| Compound | Case | Method | Remark | Quadrupole coupling C_Q of ⁶⁷Zn [MHz] |
|---|---|---|---|---|
| a-InGaZnO4 | Zn atom (bonded to 3 O and 1 H; to 4 O without the defect; 1.69 Å from the defect) at an O vacancy holding two H (charge 0; as two H on metals; the missing O was bonded to 3 In and 1 Ga; nearest metals Ga at 1.7 Å, In at 2.1 Å, In at 2.3 Å, In at 2.6 Å and Zn at 3.4 Å) | HSE06 on r²SCAN geometries | such values missed their lab check; a learned potential made the glass | 17.1 |